Simulation summary

At the r2SCAN+rVV10 shifted to the HSE06 gap level, Ca4HgCl8 (C2/m, #12) shows a refractive index at 589 nm (along a) of 1.75, a refractive index at 589 nm (perpendicular to the ab plane) of 1.75 and a refractive index at 589 nm (along b) of 1.79.
According to r2SCAN meta-GGA, Zr6BBi2 (P-62m) has a field gradient Vzz (B) of -0.85 ×10²¹ V/m², a field gradient's asymmetry (B) of 0.00, a quadrupole coupling size (B) of 0.837 MHz, a highest NQR line (B) of 0.419 MHz, a field gradient Vzz (Bi) of 1.72 ×10²¹ V/m² and a field gradient's asymmetry (Bi) of 0.00.
At the HSE06 hybrid DFT level, CaAcAlS4 (P2_1/m, #11) shows a theoretical least direct gap of 3.02 eV, a theoretical band gap with spin-orbit coupling of 2.78 eV and a theoretical least direct gap with spin-orbit coupling of 3.03 eV.
At the r2SCAN meta-GGA level, NaTlPtO4 (Imma, #74) shows an electron density of states mass of 0.63 m_e, an effective density of conduction states at 300 K of 1.3e+19 per cm³, a distance to the next conduction band of 0.88 eV, a hole mass of 1.7 m_e, a hole density of states mass of 2.2 m_e and an effective density of valence states at 300 K of 8.1e+19 per cm³.